Simulation summary

Formula	Case	Theory	Remark	Fermi level above the 4H-SiC VBM at which charge states +2 and 0 have equal formation energy [eV]
N on Si's site with added H near the interface of nitrided SiO2 on 4H-SiC(11-20)	2.3 Å into the 4H-SiC from interface 1	DFT-r2SCAN	one site in one model; the passivant doesn't stay bonded at the defect; includes a wider rearrangement of the stack; its depth differs with its charge; the same calculation in HSE06 missed its lab check	0.59